{"formula": "pyrite-type nickel diphosphide", "case": "(001) facet, 13.5 Å film", "xc": "r2SCAN", "remark": "doubtful: the gap is so narrow that the bands may be crossed or inverted", "calculated smallest direct gap [eV]": 0.044, "observed": "bulk NiP2 (C2/c): optical gap 0.73 eV (298 K)"}
{"formula": "Ge2BiSbTe4Se", "sg": "Cm", "xc": "PBEsol", "remark": "doubtful: the cell and its end members may not have kept one structure", "energy of mixing from Ge2BiSbTe5 and Ge2BiSbSe5 in the Cm structure [meV/atom]": 0.404}